Calculated properties

* one CH4 molecule on free-standing monolayer hexagonal BN with a 13-atom nanopore (the three rings meeting at one B) whose 9 rim atoms each bear a single H, in its physisorption well on the way in: HSE06-D3(BJ) on r2SCAN+rVV10 geometries computed Γ-point energy gap Eg in a supercell with 92 sheet atoms 5.68 eV